{"formula": "ordered Sc0.75Ga0.25N", "sg": "P4/mmm", "case": "point defect V_N[0] (next to 4 Ga and 2 Sc), 32-atom cell, from the pure elements", "xc": "PET-MAD-S 1.6 (machine-learned potential)", "ΔEf [eV]": 2.22}
{"formula": "N5Sc4Y", "sg": "I4/m", "case": "point defect V_N[0] (next to 4 Sc and 2 Y), 40-atom cell, from the pure elements", "xc": "WC", "remark": "doubtful: it includes the strain energy of another functional's geometry", "ΔEf [eV]": 3.79}